Crystal  Space group  Case  Functional  Computed band gap Eg [eV]
Rb3Sc3Se5Te  Cm  -  DD-r2SCANH  2.65
scandium monogermanide  P2_1/m  -  HSE12  0.00
MgZn2SSe2  I-4m2  -  HSE  3.06
Rh5Zn  P4/mmm  +1.6% biaxial strain in the (001) plane  HSE  0.00
BaAl2C2 (barium aluminum carbide)  P-3m1  -  r²SCAN  0.00
Au2MgZn  P4/mmm  -  LDA  0.00
RbNaMg2P2 (rubidium sodium magnesium phosphide)  P4mm  using the KNaMg2P2 cell parameters  r²SCAN  1.94
Y2ScInN4  Cmmm  at 7.5 GPa  DD-RSH-CAM  1.89